Simulation summary

Calculations on bis(ethylcyclopentadienyl)ruthenium adsorbed on a full inhibitor layer of 1-hexyne (bound by BuCCH → C6H9* + ½ H2; 6.1 per nm²) on bare Cu(111) surface (surface cell area 1.48 nm²) with rev-vdW-DF2//r2SCAN+rVV10 (remark: not checked against measurements) yield a molecular adsorption energy (negative if bound) of -0.36 eV. Calculations on gas-phase Fe(C2H4)(CO)3⁺ production via e⁻ + Fe(C2H4)(CO)4 → Fe(C2H4)(CO)3⁺ + CO + 2e⁻ with B2GP-PLYP-D3(BJ)//ωB97X-D3(BJ) (remark: not checked against measurements; the double hybrid and the other functionals disagree; a ground state's spin is unsure) yield a thermochemical threshold energy at 0 K of 10.22 eV.